hybrid DFT (HSE06) gives Mo2SeTe3 (space group P3m1) (biaxial ε∥ = +1.5%, (0001) plane) a calculated smallest direct gap of 1.072 eV.
rev-vdW-DF2 predicts that Pb2Mg2S3Se (space group P3m1) has a calculated smallest direct gap of 1.804 eV.
GW (G0W0 from LDA) gives HfSnS3Se (space group P3m1) (uniaxial [1-100] strain of +1.2%) a calculated smallest direct gap of 1.871 eV.
PBE0@PBE predicts that Ge2SeTe (space group Cm) (biaxial ε∥ = -1%, (010) plane) has a calculated smallest direct gap of 1.486 eV.